DFT results

tetragonal Au2 Mg1 Y1 (space group P4/mmm)
functional: OFR2
V/N: 19.9 A^3/atom

Ga3NP2 (space group I-4m2), -3% uniaxial strain along [001], other dimensions held
functional: HSE06
calculated minimum direct energy gap: 1.288 eV

monoclinic Pt2 S2 Se2 Sn1 Te2 (space group Cm)
functional: rMS-RPBEl
remark: doubtful: it includes the strain energy of another functional's geometry
E_mix (ref. SnPt2S2Se4 and SnPt2S2Te4, both C2/m): 8.378 meV/atom

wurtzite-kesterite CZSiS, [100] axis strained uniaxially by +2%
functional: vdW-DF3-opt1
E_strain: 2.885 meV/atom
σ_uniaxial (tensile > 0): 2.903 GPa